DFT results

interstitial C near the interface of SiO2 on Si3N4, 1.3 Å into the amorphous SiO2 from interface 2, bonded to 1 N + 1 O + 1 Si at charge +2, bonded to 1 O + 2 Si at charge -2 by HISS (remark: one site in one model; shallow levels aren't counted; the defect moves or rebonds away from this site; its depth differs with its charge) → stable charge state at the a-Si₃N₄ VBM 2 e, q(EF = E_CBM), a-Si₃N₄ -2 e